First-principles data

Compound, System, Method, Remark, Defect level (+2/+1) above EV of a-Si3N4 [eV]
copper interstitial close to the SiO2/Si3N4 interface, "0.5 Å into the amorphous SiO2 from interface 2, bonded to 2 N + 2 O at charge +2, bonded to 1 N + 1 O + 2 Si at charge -1", DFT (r2SCAN), one site in one model; one charge is only metastable; its depth differs with its charge; the same calculation in HSE06 missed its lab check, -0.37
an N vacancy near the interface of amorphous Al2O3 on amorphous Si3N4, "4.1 Å into the amorphous Si3N4 from interface 2, at a site bonded to 2 Si", HISS, one site in one model; a metastable level in HSE06; the glass itself may hold the carrier; its rebonding leaves an atom further out short of a bond; the same calculation in HSE06 missed its lab check, 0.43